- Fe4SnSe3S2 (C2/c, No. 15): r²SCAN+rVV10 density 4.75 g cm⁻³, signed distance to the hull of all other phases (positive above) 95 meV/atom, cohesive energy 4.11 eV/atom
- BeGa2Te2 (R-3m, No. 166): r²SCAN+rVV10 density 5.21 g cm⁻³, signed distance to the hull of all other phases (positive above) 162 meV/atom, cohesive energy 3.18 eV/atom, DOS at the Fermi level 0.37 per eV per atom
- Fe4Si5O5(PO4)(P2O7)5 (P1, No. 1): r²SCAN+U density 2.95 g cm⁻³, signed distance to the hull of all other phases (positive above) 28 meV/atom
- Sc2Ge2Te5 (Pm, No. 6): r²SCAN+rVV10 density 5.61 g cm⁻³, signed distance to the hull of all other phases (positive above) 57 meV/atom, cohesive energy 4.00 eV/atom
- Rb4CaCr3Cl12 (R-3, No. 148): r²SCAN+rVV10 density 3.09 g cm⁻³, signed distance to the hull of all other phases (positive above) 11 meV/atom, cohesive energy 3.67 eV/atom
- LiSrCuO2 (P-1, No. 2): r²SCAN density 4.62 g cm⁻³, signed distance to the hull of all other phases (positive above) 44 meV/atom, cohesive energy 4.53 eV/atom
- SbSiTe4 (P6_3/mmc, No. 194): r²SCAN+rVV10 density 6.15 g cm⁻³, signed distance to the hull of all other phases (positive above) 196 meV/atom, cohesive energy 2.86 eV/atom, DOS at the Fermi level 0.48 per eV per atom
- BePtSe3 (P6_3/mmc, No. 194): r²SCAN+rVV10 density 6.78 g cm⁻³, signed distance to the hull of all other phases (positive above) 98 meV/atom, cohesive energy 4.17 eV/atom